{"formula": "fcc Co", "xc": "EAM (force field)", "E − E(Pm-3n) [meV/atom]": -157.8}
{"formula": "Ti3Ir", "sg": "Fm-3m, cubic", "xc": "SevenNet-0 (machine-learned potential)", "remark": "not the ground state", "E − E(Pm-3n) [meV/atom]": 117.0}